O-Hf-Si glass (16.7 at.% Hf and 16.7 at.% Si, balance O), carbon on the silicon site (C_Si), site-averaged by HSE06 (remark: this method missed its lab check; a learned potential made the glass) -> vertical trap level above the valence band edge for q = -2 → -1 1.38 eV, -2 → -1 charge transition level below the conduction band bottom, atoms fixed in the relaxed structure of charge state -2 4.58 eV
amorphous Ti59Nb28Si13 oxide by r²SCAN+rVV10 (remark: a learned potential made the glass) -> density 3.854 g/cm³, tensile modulus 89.182 GPa, mean cationic coordination number ⟨CN⟩ 5.312, mean bond length ⟨d⟩ 1.902 Å, energy of formation ΔE_f -3.092 eV atom⁻¹
Hf0.52Ti0.26Zr0.22O2 glass by r²SCAN+rVV10 (remark: a learned potential made the glass) -> ε_∞ 4.72, static relative permittivity 22.5
silicon magnesium oxynitride glass (Mg/(Si+Mg) = 0.05, N/(N+O) = 0.16) by r²SCAN+rVV10 (remark: a learned potential made the glass; the cells have voids) -> isochoric specific heat capacity from harmonic phonons at 500 K 0.972 J g⁻¹ K⁻¹, isochoric specific heat capacity from harmonic phonons at 600 K 1.04 J g⁻¹ K⁻¹
silicon-hydrogen glass (95 at.% Si and 5 at.% H, 2.381 g/cm3) by r²SCAN+rVV10 (remark: a learned potential made the glass; this method failed its lab check; its conductivities tend to be low) -> Allen–Feldman (AF) thermal conductivity at T = 300 K 0.774 W/m·K, thermal diffusivity a (T = 300 K) 0.445 mm²/s
Ti0.79La0.13Nb0.08O1.98 glass by r²SCAN+rVV10 (remark: a learned potential made the glass) -> density 4.45 g/cm³
Al0.46K0.25Si0.16Sr0.13O1.27 glass by r²SCAN+rVV10 (remark: a learned potential made the glass; this method failed its lab check; its conductivities tend to be low) -> Allen–Feldman (AF) thermal conductivity at T = 300 K 0.698 W/m·K, thermal diffusivity a (T = 300 K) 0.365 mm²/s
amorphous Si52La35Al13 oxide by r²SCAN+rVV10 (remark: a learned potential made the glass) -> isochoric specific heat capacity from harmonic phonons at 500 K 0.606 J g⁻¹ K⁻¹, isochoric specific heat capacity from harmonic phonons at 600 K 0.636 J g⁻¹ K⁻¹
Hf0.6Sr0.35Sc0.05O1.63 glass by r²SCAN+rVV10 (remark: a learned potential made the glass; this method failed its lab check; its conductivities tend to be low) -> Allen–Feldman (AF) thermal conductivity at T = 300 K 0.695 W/m·K, thermal diffusivity a (T = 300 K) 0.306 mm²/s
amorphous Ge30Si8Te46.5Se15.5 by r²SCAN+D3 (remark: a learned potential made the glass) -> per-atom formation energy -0.031 eV atom⁻¹
amorphous In67Sn18Zn9Al6 oxide by r²SCAN+rVV10 (remark: a learned potential made the glass) -> site-averaged Al Born charge 2.83 e, site-averaged In Born charge 3.28 e, site-averaged O Born charge -2.13 e, site-averaged Sn Born charge 4.00 e, site-averaged Zn Born charge 2.17 e
hafnium silicon oxynitride glass (Si/(Hf+Si) = 0.42, N/(N+O) = 0.06) by r²SCAN with HSE06's shift (remark: a learned potential made the glass) -> calculated optical band gap E_g from the Tauc plot 4.890 eV, index of refraction (n) for 633 nm light 1.888
amorphous Si56La27Al17 oxynitride with 30% N by HSE06 (remark: a learned potential made the glass) -> calculated band gap including tail states 4.663 eV
hafnium scandium oxynitride glass (Sc/(Hf+Sc) = 0.31, N/(N+O) = 0.23) by r²SCAN+rVV10 (remark: a learned potential made the glass) -> density 8.14 g/cm³
Sn0.55Ga0.29Al0.16O1.77 glass by r²SCAN+rVV10 (remark: a learned potential made the glass) -> ε_∞ 3.87, static relative permittivity 13.1
amorphous In87W13 oxide by r²SCAN+rVV10 (remark: a learned potential made the glass) -> k_min(300 K) in the Cahill-Pohl model 0.83 W/m·K, κ_min (Cahill-Pohl, high-T limit) 0.91 W/m·K, longitudinal sound speed c_L 4.60 km s⁻¹, transverse sound velocity 2.32 km s⁻¹
Zn0.76Sn0.18Ga0.06O1.21 glass by r²SCAN+rVV10 (remark: a learned potential made the glass) -> isochoric specific heat capacity from harmonic phonons at 100 K 0.215 J g⁻¹ K⁻¹, isochoric specific heat capacity from harmonic phonons at 150 K 0.306 J g⁻¹ K⁻¹, isochoric specific heat capacity from harmonic phonons at 200 K 0.375 J g⁻¹ K⁻¹, isochoric specific heat capacity from harmonic phonons at 250 K 0.425 J g⁻¹ K⁻¹, isochoric specific heat capacity from harmonic phonons at 300 K 0.461 J g⁻¹ K⁻¹, isochoric specific heat capacity from harmonic phonons at 400 K 0.506 J g⁻¹ K⁻¹
aluminum silicon oxynitride glass (Si/(Al+Si) = 0.5, N/(N+O) = 0.06) by r²SCAN+rVV10 (remark: a learned potential made the glass) -> ε_∞ 2.57, static relative permittivity 6.00
silicon tantalum aluminum oxynitride glass (Ta/(Si+Ta+Al) = 0.19, Al/(Si+Ta+Al) = 0.07, N/(N+O) = 0.35) by HSE06 (remark: a learned potential made the glass) -> calculated band gap including tail states 3.581 eV
Se0.52Sb0.48 glass by r²SCAN+rVV10 (remark: a learned potential made the glass; this method failed its lab check; its conductivities tend to be low) -> harmonic (Allen-Feldman) thermal conductivity at 600 K 0.172 W/m·K
Ga0.52In0.39Sn0.09Ox glass by r2SCAN (remark: a learned potential made the glass) -> static relative permittivity 13.463
glassy Co0.72Si0.18Ta0.1 by r2SCAN (remark: a learned potential made the glass; this method failed its lab check) -> phononic thermal conductivity k_ph at 300 K 0.75 W/m·K
O-Hf glass (33.3 at.% Hf, balance O), gold interstitial (Au_i), averaged over sites, Fermi level at the valence band maximum, referenced to fcc Au by r2SCAN (remark: the same calculation in HSE06 failed its lab check; a learned potential made the glass) -> E_f (q = +3) -1.04 eV, E_f (q = +2) -0.08 eV, E_f (q = +1) 0.43 eV, E_f (q = 0) 3.34 eV, E_f (q = -1) 5.49 eV
In0.61Mg0.24Ga0.08W0.07O1.48 glass by r²SCAN with HSE06's shift (remark: a learned potential made the glass) -> calculated optical band gap E_g from the Tauc plot 3.011 eV, index of refraction (n) for 633 nm light 2.047
Hf0.51Ti0.49O2 glass by r2SCAN (remark: a learned potential made the glass) -> static relative permittivity 26.342
Te0.81Sb0.19 glass by r²SCAN with HSE06's shift (remark: a learned potential made the glass) -> index of refraction (n) for 1550 nm light 5.089
Nb0.56Ti0.38Zn0.06O2.22 glass by r2SCAN (remark: a learned potential made the glass) -> static relative permittivity 25.796
Si0.59Sr0.33Ca0.08O1.59 glass by r²SCAN+rVV10 (remark: a learned potential made the glass; this method failed its lab check; its conductivities tend to be low) -> harmonic (Allen-Feldman) thermal conductivity at 600 K 0.732 W/m·K
amorphous Ti51Mg49 oxide by r²SCAN+rVV10 (remark: a learned potential made the glass) -> isochoric specific heat capacity from harmonic phonons at 500 K 0.910 J g⁻¹ K⁻¹, isochoric specific heat capacity from harmonic phonons at 600 K 0.944 J g⁻¹ K⁻¹
Ge0.38Se0.34As0.28 glass by r²SCAN+rVV10 (remark: a learned potential made the glass; its conductivities tend to be high) -> k_min(300 K) in the Cahill-Pohl model 0.39 W/m·K, κ_min (Cahill-Pohl, high-T limit) 0.40 W/m·K, longitudinal sound speed c_L 2.96 km s⁻¹, transverse sound velocity 1.65 km s⁻¹
Te0.67Si0.33 glass by r²SCAN+rVV10 (remark: a learned potential made the glass; this method failed its lab check; its conductivities tend to be low) -> harmonic (Allen-Feldman) thermal conductivity at 100 K 0.104 W/m·K, harmonic (Allen-Feldman) thermal conductivity at 150 K 0.110 W/m·K, harmonic (Allen-Feldman) thermal conductivity at 200 K 0.114 W/m·K, harmonic (Allen-Feldman) thermal conductivity at 250 K 0.116 W/m·K, harmonic (Allen-Feldman) thermal conductivity at 400 K 0.119 W/m·K, harmonic (Allen-Feldman) thermal conductivity at 500 K 0.120 W/m·K
Hf0.57Al0.28Si0.15O1.86 glass by r²SCAN+rVV10 (remark: a learned potential made the glass) -> density 6.720 g/cm³, tensile modulus 126.402 GPa, mean cationic coordination number ⟨CN⟩ 5.417, mean bond length ⟨d⟩ 1.985 Å, energy of formation ΔE_f -3.445 eV atom⁻¹